DFT results

crystal, symmetry, theory, modulus of rigidity [GPa], elastic modulus [GPa]
hexagonal Ni₃In₂Ga, No. 187, r2SCAN, 61, 157
triclinic Sn₂GeRuS₄, No. 1, r2SCAN, 35, 88
AgBiTi2O6, R3, r2SCAN, 30, 83
orthorhombic CaPt₂AuO₆, No. 65, r2SCAN, 53, 146
rhombohedral Cu₃HfTe₃I, No. 160, r2SCAN+rVV10, 21, 52
TaW2B, Cmcm, PBEsol, 183, 459
Na5Al(PO4)2F2, P-3, r2SCAN, 45, 113
orthorhombic K₂Se₃ (potassium triselenide), No. 41, r2SCAN+rVV10, 12, 30
La3Lu5Pd4, P4/mmm, r2SCAN, 29, 75
monoclinic B₄O₃N₂, No. 11, r2SCAN+rVV10, 65, 159
rhombohedral NaNbO₂, No. 160, r2SCAN, 102, 251
triclinic SmHgW₂O₈, No. 2, r2SCAN+rVV10, 27, 69
HfTiO4, Cmmm, r2SCAN+U, 114, 294
trigonal WRe₈C, No. 156, r2SCAN, 183, 473
monoclinic SrC₃Br, No. 11, r2SCAN, 57, 136
tetragonal Ba₂ZnN₂, No. 139, r2SCAN, 25, 65